LDA gives Pb₃K₂P (R3̄m) (remark: doubtful: the cell and its end members may not have kept one structure) an energy of mixing from KPb2 and KP2 in the Fd-3m structure of -17.48 meV/atom.
GGA-PBEsol gives PbKP (Imma) (remark: doubtful: it includes the strain energy of another functional's geometry) an energy of mixing from KPb2 and KP2 in the Fd-3m structure of -20.79 meV/atom.